Crystal; Space group; Case; Method; Remark; Result
non-crystalline In-Ga oxide of metal composition In:Ga = 3:1; -; "In atom (with a share of the trapped electrons; neighbours O at 2.11, 2.15, 2.16, 2.25 and 2.35 Å; nearest metal In at 2.72 Å; 3.14 Å from the defect) at interstitial H (charge -1; as a hydroxyl; nearest metals In at 2.6 Å, In at 2.6 Å, In at 2.6 Å, In at 2.8 Å and In at 3.1 Å)"; r2SCAN ΔSCF; "not checked against measurements; a learned potential made the glass; it may ionize in a larger cell; metals trap two of the electrons, and in HSE06 such forms are almost never as stable as charge +1; includes a lasting rearrangement of the glass; without the cell's charged background, about 0.2 eV higher per unit of positive charge"; core-level In 3d binding-energy shift (relative to its element's mean in the defect-free film) -0.92 eV
monoclinic hafnia; -; fourfold O site; HSE06; -; "distance from O to Hf (the nearest Hf) 2.13 Å; stretching force constant between O and Hf (the nearest Hf) 3.8 eV/Å²; distance from O to Hf (the 2nd nearest Hf) 2.15 Å; stretching force constant between O and Hf (the 2nd nearest Hf) 3.6 eV/Å²; distance from O to Hf (the 3rd nearest Hf) 2.22 Å; stretching force constant between O and Hf (the 3rd nearest Hf) -0.2 eV/Å²"
amorphous In-Ga-Zn oxide (In:Ga:Zn = 3:1:2); -; "O atom (bonded to 2 In and 2 Zn; to 1 In and 2 Zn without the defect; 2.97 Å from the defect) at an O vacancy (charge 0; the missing O was bonded to 1 In, 1 Ga and 2 Zn; nearest metals Ga at 1.7 Å, Zn at 1.8 Å, Zn at 1.9 Å, In at 2.6 Å and Ga at 3.3 Å)"; r²SCAN; "such values missed their lab check; a learned potential made the glass; the sign means little, as η is near 1"; "quadrupole coupling C_Q of ¹⁷O 3.87 MHz; field-gradient asymmetry η 0.93"
Al4Ba7Ge9; Fmm2; r2SCAN structure, axes c < a < b; LAK; -; "ballistic conductance per area (across the (001) plane) 0.170 ×10¹⁵ S/m²; ballistic conductance per area (across the (100) plane) 0.0711 ×10¹⁵ S/m²; ballistic conductance per area (across the (010) plane) 0.0867 ×10¹⁵ S/m²; ballistic conductance per area (across the (110) plane) 0.0764 ×10¹⁵ S/m²; ballistic conductance per area (across the (101) plane) 0.140 ×10¹⁵ S/m²; ballistic conductance per area (across the (011) plane) 0.163 ×10¹⁵ S/m²"
non-crystalline In-Ga oxide of metal composition In:Ga = 1:2; -; "In atom (with a share of the trapped electrons; neighbours O at 2.14, 2.18 and 2.31 Å; nearest metal Ga at 2.70 Å; 3.66 Å from the defect) at interstitial H (charge -1; as a hydroxyl; nearest metals In at 2.6 Å, In at 2.8 Å, Ga at 2.9 Å, Ga at 3.0 Å and Ga at 3.4 Å)"; r2SCAN ΔSCF; "not checked against measurements; a learned potential made the glass; metals trap two of the electrons, and in HSE06 such forms are almost never as stable as charge +1; without the cell's charged background, about 0.2 eV higher per unit of positive charge"; core-level In 3d binding-energy shift (relative to its element's mean in the defect-free film) 0.30 eV
clean W(110); -; "reaction Hf(NMe2)4 → C8H23HfN4* + H* (by C-H scission; Hf(NMe2)4 = tetrakis(dimethylamido)hafnium) at a full inhibitor layer of chlorotrimethylsilane (bound by SiMe3Cl → SiC3H9* + Cl*; 2.0 per nm²), less one molecule per cell,, 1.48 nm² cell"; rev-vdW-DF2//r2SCAN+rVV10; "not checked against measurements; an unconfirmed saddle; the inhibitors move aside, over an unknown barrier"; "transition-state energy (relative to the separated reactants) -1.62 eV; activation barrier (from the adsorbed state) 0.39 eV; shift of the transition-state energy by the inhibitor (inhibited less uninhibited surface, each at its best site) 1.42 eV"
zincblende zinc(II) selenide; F-43m; P_{i}; HSE06; "a lower state may be missing; a further charge may be stable; this method missed its lab check"; lowest stable charge -1 e
platinum (Pt); Fm-3m; O_{i}, most stable site, O next to 4 Pt, O taken from H2O with release of H2; r²SCAN; "this method missed its lab check on heats of solution; run without spin, though r2SCAN would give the crystal moments"; "solution energy (without zero-point energy) 3.94 eV; solution energy (with zero-point energy) 3.74 eV"